DFT results

crystal & space group & system & functional & enthalpy of formation [eV atom⁻¹] & experiment \\
\hline
Ge1 Mo26 & Im-3m & treated as non-magnetic & r2SCAN & 0.00 & - \\
MgCu3Au4 & I4/mmm & - & r2SCAN & -0.20 & - \\
Hf3 Mg1 N4 & Pm-3m & - & r2SCAN & -1.85 & - \\
Au1 I3 La4 O4 & Amm2 & - & r2SCAN+rVV10 & -2.90 & - \\
B3 Sc1 W1 & Cmcm & - & r2SCAN & -0.73 & - \\
Cu2 S1 Se3 Si1 Zn1 & Cm & - & HSE06 & -0.58 & - \\
LiHf15Ge16 & Cm & no spin & r2SCAN & -0.65 & - \\
Ga1 Mo3 O36 Sc17 & P1 & - & r2SCANh & -3.43 & - \\
Ru1 Te4 Zr4 & I4/m & treated as non-magnetic & r2SCAN & -0.85 & - \\
B2 La1 Mg1 Ni8 & P6/mmm & - & r2SCAN & -0.34 & - \\
Al16 Ca1 Pb7 Te32 & I422 & - & HSEsol & -0.58 & - \\
Sr2CeIrO6 & P21/c & - & r2SCAN & -2.64 & - \\
Si2 Te2 Y5 & Cmce & - & r2SCAN & -1.15 & - \\
Ba1 Na1 Nd1 O6 W1 & F-43m & - & r2SCAN & -2.84 & - \\
double perovskite Ba2ScNbO6 & Fm-3m & - & r2SCAN & -3.42 & - \\
Cs1 Sb1 & P212121 & - & r2SCAN+rVV10 & -0.62 & - \\
Al1 Cd1 P1 Se1 & R3m & - & r2SCAN & -0.70 & - \\
PdTiTe2 & P-3m1 & - & r2SCAN+rVV10 & -0.61 & - \\
Al1 Mn4 O24 Sb4 Sr7 & P1 & - & r2SCAN & -2.42 & - \\
Mn1 Ni4 Zn3 & P4/mmm & - & r2SCAN & -0.25 & - \\
β-TeO3 & - & - & r2SCAN+rVV10 & -1.01 & formation enthalpy -348 kJ/mol (298 K) \\
Al2 Fe8 Si1 & C2/m & - & r2SCAN & -0.17 & - \\
CrHfF6 & I4/mmm & - & r2SCAN+U & -3.54 & - \\
Ge1 Ni3 Ti2 & P63/mmc & - & r2SCAN & -0.52 & - \\
C8 Cd1 F8 N8 S8 Sn7 & Cm & - & HSE06+D3 & -0.56 & - \\
Fe1 Na1 O4 Sn1 & Pmc21 & - & r2SCAN+U & -1.87 & - \\
beta-BaZr(PO4)2 & - & - & r2SCAN+rVV10 & -3.11 & - \\
Cu2 S2 Se2 Sn1 Zn1 & C2 & - & r2SCAN & -0.52 & - \\
C15 Co16 O48 Si1 & R32 & - & r2SCAN+U & -1.55 & - \\
LiInS2 & P3m1 & - & r2SCAN & -1.08 & - \\
tetragonal NbO(PO4) & - & - & r2SCAN & -2.69 & - \\
Ca4 Cd3 Pb1 & I4/mmm & - & r2SCAN+rVV10 & -0.48 & - \\